[PBE] K2AuFeH6 (space group P4/mmm) (remark: doubtful): largest on-site spin moment = 2.184 μ_B
[PBE+D3(BJ)] ordered Sn0.5Si0.5C (space group P63mc), (0001)-plane biaxial strain: -0.8%: cell volume per atom = 13 Å³ per atom